DFT results

Au2InSn (R3m), (11-20) surface, 7.9 Å film; HSE06 hybrid DFT; calculated E_gap 0.00 eV